Computed values

When Ta$_{2}$HfO$_{7}$ [#4] (no spin) is calculated with DFT-HSE06, the calculated E$_{gap}$ is 5.0 eV.